Simulation summary

Sc<sub>3</sub>RhAu<sub>2</sub> (P4/mmm) by DFT-r2SCAN -> mean Bader basin volume (Sc) 10.7 Å³, mean Bader basin volume (Rh) 24.6 Å³, mean Bader basin volume (Au) 27.0 Å³
Sc4CuAl (Cm) by DFT-r2SCAN -> mean Bader basin volume (Sc) 16.9 Å³, mean Bader basin volume (Cu) 28.5 Å³, mean Bader basin volume (Al) 30.3 Å³
CaBi<sub>3</sub>Se<sub>6</sub> (P2<sub>1</sub>/m) by r2SCAN+rVV10 -> mean Bader basin volume (Ca) 14.1 Å³, mean Bader basin volume (Bi) 23.7 Å³, mean Bader basin volume (Se) 33.1 Å³
TiNi<sub>2</sub>P<sub>2</sub> (P-3m1) by DFT-r2SCAN -> mean Bader basin volume (Ti) 9.7 Å³, mean Bader basin volume (Ni) 11.3 Å³, mean Bader basin volume (P) 16.9 Å³